Computed values

GGA-PBEsol predicts that the Ru2PtNi (010) surface (C2/m) (8.1 Å film) (remark: doubtful: it includes the strain energy of another functional's geometry) has a surface energy σ of 2.78 J/m^2.